Simulation summary

[HSE06] Li4SmEr3Se8 in R-3m, no. 166 (remark: 4f levels left out): calculated band gap E_g = 2.4 eV
[HSE06] CsIClF in R3m: calculated band gap E_g = 3.7 eV